PBEsol gives rutile TiO2 ((101) film at +1% biaxial strain, space group P1) (remark: not checked against measurements; its symmetry isn't settled) a strain energy relative to the unstrained cell of 6.5 meV per formula unit and a mean of the two in-plane principal stresses (tension taken as positive) of 3.2 GPa.